Formula & Space group & Functional & Compression modulus [GPa] \\
\hline
Al$_2$GaCoO$_6$ & P2/c, monoclinic & r2SCAN & 253 \\